Calculated properties

Q: What does LDA give for BiSeCl (bismuth selenochloride) (space group P3m1)?
A: The calculated band gap is 1.06 eV.

Q: What does HSE06 give for CdPb₅S₂Se₄ (space group P1)?
A: The calculated smallest direct gap is 0.988 eV.

Task: estimate the PBEsol result for Pd₄Cu intermetallic (space group Fmmm).
Answer: volume 13.9 Å³/atom

Q: What does HSEsol give for Sc3ZnAl2 (space group P4/mmm) (-3% biaxial strain in the (110) plane)?
A: The volume is 17.7 Å³/atom.